First-principles data

Formula; Theory; Result
reaction of F₃Si–OSiF₃ with HF and CH₃OH; CCSD(T) (Psi4, basis: jun-cc-pV(T+d)Z, threshold: 0.0005); reaction barrier -0.166 eV
HF attack at the F₂Si site of the hydrogen-terminated Si₃O₃ ring; CCSD(T) at the basis limit; "reaction barrier 1.002 eV; energy of reaction -0.463 eV"
reaction of F(H₃SiO)₂Si–OSiH₃ with HF and H₂O; CCSD(T) at the basis limit; "reaction barrier 0.250 eV; energy of reaction -0.124 eV"
CH2CHF leaving F3Si-CH2CHF2; CCSD(T) at the basis limit; "reaction barrier 1.403 eV; energy of reaction -0.585 eV"